BaSrAgBi (F-43m) was studied in GAM, where its lowest optical phonon at the zone centre (negative if imaginary) equals 60.02 cm⁻¹.
Within DFT-r2SCAN, orthorhombic MnFeB2 (Amm2) is found to have a lowest optical phonon at the zone centre (negative if imaginary) of 234.9 cm⁻¹.
Within PBE0, spinel CdIn2O4 (-1% uniaxial strain parallel to [001]) is found to have a lowest optical phonon at the zone centre (negative if imaginary) of 87.96 cm⁻¹.
hexagonal BaAuSn (P6_3/mmc) ((11-20) biaxial strain, ε = +1.5%) was studied in DFT-HSE06, where its lowest optical phonon at the zone centre (negative if imaginary) equals 29.15 cm⁻¹.